Calculated properties

## RbK2VSe4 (space group I-42m)
r²SCAN+rVV10 results
Vzz at the Rb nucleus: -6.53 ×10²¹ V/m²
rubidium electric field gradient (EFG) asymmetry parameter: 0.00
Rb NQCC (absolute value): 21.1 MHz
highest NQR transition frequency for Rb: 10.5 MHz
Vzz at the K nucleus: -2.90 ×10²¹ V/m²
potassium electric field gradient (EFG) asymmetry parameter: 0.16

## Rb3Pb2NpS6 (space group C2/m)
r²SCAN+rVV10 results
net magnetic moment μ: 0.00 μB per atom

## Hf₂C (space group P3̄m1, #164)
r²SCAN results
Hf-5d N(EF) per eV per Hf atom: 0.68
C-2p N(EF) per eV per C atom: 0.14

## C₁₄H₁₃N₃O₂S (space group P1̄, #2)
r²SCAN+rVV10 results
electron effective mass at 14° from [110]: 12 m_0
electron effective mass at 16° from [11̄0]: 20 m_0

## Re₃B (space group Cmcm, #63)
r²SCAN results
unscreened plasma energy of the conduction electrons: 5.19 eV
smallest principal value of unscreened ħω_p: 4.00 eV
percentage of solar radiation absorbed by an opaque slab: 37 %
T_vis of a 10 nm film: 14 %
bandwidth of hyperbolic dispersion: 0.00 eV
avg. Im ε_inter for λ from 800 to 2500 nm: 49

## Sr₃Ag₅In₆ (space group Pmmn, #59)
r²SCAN results
volume per atom: 24.8 Å3/atom

## MnRhGeO₆ (space group P4₂nm, #102)
r²SCAN+U shifted to the HSE06 gap results
n(0): 3.01
electronic dielectric constant: 9.06
refractive index n (λ = 589 nm): 2.12
birefringence Δn at long wavelengths: 0.236
optical anisotropy Δn (589 nm): 0.759
photon energy at which the direct absorption coefficient reaches 1 μm⁻¹: 1.50 eV

## vanadium aluminum carbide (V₂AlC) (space group R3̄m, #166)
r²SCAN results
nearest-neighbour V–C distance: 2.01 Å
nearest-neighbour V–Al distance: 2.78 Å

## Rb2Cd3Sn2S8 (space group P-1)
r²SCAN+rVV10 results
volume per atom: 27.7 Å3/atom

## HoTm2YN4 (space group P2/m)
r²SCAN results
ΔHf: -2.06 eV/atom

## C₃H₈AgN₅O₂ (space group P2₁, #4)
r²SCAN+rVV10 results
mean Bader basin volume V_Bader of Ag: 22.5 Å^3
mean Bader basin volume V_Bader of C: 7.5 Å^3
mean Bader basin volume V_Bader of O: 16.1 Å^3
mean Bader basin volume V_Bader of N: 15.5 Å^3
mean Bader basin volume V_Bader of H: 3.1 Å^3

## Sc₃Mg₁₂Ag (space group P4/mmm, #123)
r²SCAN results
Sc 3d PDOS per atom integrated over occupied states: 2.3
scandium 3d band centre (filled states only, Fermi level at zero): -0.87 eV
Ag 4d PDOS per atom integrated over occupied states: 9.9
silver 4d band centre (filled states only, Fermi level at zero): -5.27 eV

## AcCr₃(BO₃)₄ (space group R32, #155)
HSE results
calculated VBM–CBM gap: 4.88 eV

## Cu2InCrO4 (space group P-3m1)
r²SCAN+U results
ΔE_hull: 56 meV per atom
mass per unit volume: 6.04 g cm⁻³

## CsTl₂UBr₆ (space group P2₁/c, #14)
r²SCAN+U results
ΔE_hull: 30 meV per atom
mass per unit volume: 5.08 g cm⁻³

## LaRhPtGe₂ (space group P4/nmm, #129)
r²SCAN results
volume per atom: 19.0 Å3/atom